Computed values

When Rb2Ni3S4 (Fmmm) (-1.5% uniaxial strain along [010]) is calculated with DFT (PBEsol), the electron band mass is 1.05 m_0.
When NaAlMo2O8 (P-3m1) (at 1.5 GPa) is calculated with DFT (PBEsol), the unit cell dimension a is 5.529 angstrom, the c-axis lattice parameter is 6.158 angstrom, the calculated density is 3.767 g/cc, the average nearest-neighbour interatomic distance is 1.825 angstrom and the average Na-site bond length (6 nearest neighbors) is 2.464 angstrom. Experiment gives NaAlMo2O8 (monoclinic, C2/c) at ambient pressure a density of 3.638 g/cm³ (theoretical density from crystal structure).
We ran DFT (PBE) on Ti$_2$SrCaO$_6$ (No. 123) and found that its ΔH$_f$ is -3.12 eV/atom.
When Ga$_4$PAsSb$_2$ (No. 6) (-1.2% uniaxial strain parallel to [100]) is calculated with DFT (PBE), the unit cell dimension a is 5.824 angstrom, the unit-cell parameter b is 4.203 angstrom, the c-axis lattice parameter is 8.433 angstrom, the calculated density is 5.054 g/cc, the average nearest-neighbour interatomic distance is 2.486 angstrom and the shortest center-to-vertex distance in the P coordination polyhedron is 2.392 angstrom.
We ran PW91+SOC on a 2D sheet of GeBrI and found that its calculated minimum direct energy gap is 2.564 eV.
When δ′-niobium nitride (No. 194) is calculated with DFT (r2SCAN) (remark: without LO-TO splitting), the highest optical phonon frequency at Γ is 665 1/cm.
When hafnium titanate (No. 14) (-1% uniaxial strain parallel to [100]) is calculated with PET-MAD-S 1.6 (machine-learned potential), the lowest q = 0 optical phonon frequency ν$_{opt}$ (minus sign if imaginary) is -146.4 1/cm.
We ran SevenNet-0+D3(BJ) (machine-learned potential) on Bi$_5$AsSe$_4$Te$_5$ (No. 156) and found that its cell volume per atom is 30.1 A^3/atom.
When zirconium titanate (No. 65) (biaxial ε$_∥$ = +0.5%, (001) plane) is calculated with DFT (PBEsol) (remark: doubtful), the electron band mass is 0.90 m_0.
When Ni$_2$W$_3$ (No. 123) is calculated with SevenNet-0 (machine-learned potential), the ΔH$_f$ is -0.02 eV/atom.
When Al$_4$HgMgO$_8$ (No. 216) is calculated with DFT (PBEsol), the electron band mass is 0.29 m_0.
When AlPt (No. 221) (using the CoAl cell parameters) is calculated with DFT (PBEsol) (remark: without LO-TO splitting), the highest optical phonon frequency at Γ is 394 1/cm.
When Sn$_3$Si$_5$C$_4$Ge$_4$ (No. 156) is calculated with DFT (LDA), the ΔH$_f$ is 0.50 eV/atom.
We ran DFT (r2SCAN) on Ni$_9$PtPdMn (No. 99) and found that its density of states within about 0.4 eV of the Fermi energy is 0.932 states/eV per atom, its spin polarization ratio near the Fermi energy is -63.94 % and its highest spin moment of any atom is 3.659 Bohr magnetons.
When WTaS$_2$Se$_2$ (No. 156) is calculated with PET-OMAD-S (machine-learned potential) (remark: doubtful: it includes the strain energy of another functional's geometry), the ΔH$_f$ is -0.85 eV/atom.
We ran DFT (PBEsol) on Ni$_2$PdCoFe$_4$ (No. 38) and found that its magnetic moment is 1.70 μB per atom.
We ran MACE-MPA-0+D3(BJ) (machine-learned potential) on ScBN2 (Pmn21) and found that its ΔH$_f$ is -1.29 eV/atom.
We ran PET-MAD-S 1.6+D3(BJ) (machine-learned potential) on GaSc$_2$B$_3$N$_6$ (No. 8) and found that its ΔH$_f$ is -1.00 eV/atom.
When NbVO4 (Cmmm) (+2.25% uniaxial strain along [001]) is calculated with hybrid DFT (HSE06), the highest spin moment of any atom is 1.848 Bohr magnetons.
We ran DFT (PBEsol) on Ti$_3$Nb$_5$N$_8$ (No. 10) (-2% uniaxial strain parallel to [010]) and found that its strain-induced change in total energy is 4.563 meV per atom and its uniaxial stress σ (positive in tension) is -6.985 GPa.
When BaFe2As4 (Fddd) is calculated with DFT (PBE), the magnetic moment is 0.00 μB per atom.
We ran GW (G₀W₀@PBE) on GaS (P-6m2) (+3% biaxial strain in the (0001) plane) and found that its calculated minimum direct energy gap is 1.888 eV. In the lab, unstrained GaS (hexagonal layered, P63/mmc) shows a smallest direct gap of 3.1 eV.
We ran DFT (LDA) on GaIn$_2$ (No. 189) (remark: doubtful) and found that its density of states within about 0.2 eV of the Fermi energy is 0.385 states/eV per atom.
We ran DFT (LDA) on SnO2 (P63mc) (+3% biaxial strain in the (0001) plane) and found that its calculated energy gap is 1.12 eV. When SnO2 (P42/mnm) is measured, the band gap is 3.6 eV (n-type).